Computed values

Task: estimate the GGA-PBE result for TaW3S6Te2 in P3m1 (remark: doubtful).
Answer: electronic density of states near the Fermi level (within about 0.4 eV) 0.245 states/eV per atom